Simulation summary

amorphous gallium zinc oxide with an atomic Ga:Zn ratio of 1:5, O atom (neighbours Zn at 1.93 Å (which has 4 O), Zn at 1.95 Å (3 O), Ga at 1.96 Å (4 O), Zn at 1.97 Å (4 O); 2.86 Å from the defect) at an O vacancy (charge +2; the missing O was bonded to 4 Zn; nearest metals Zn at 2.4 Å, Zn at 2.5 Å, Zn at 2.5 Å, Zn at 2.7 Å and Zn at 3.6 Å)
functional: r2SCAN with a full core hole
remark: such values missed their lab check; a learned potential made the glass
shift of the onset of the O K-edge absorption (relative to the same atom without the defect): -0.20 eV
shift of the centroid of the O K-edge absorption (relative to the same atom without the defect): 0.04 eV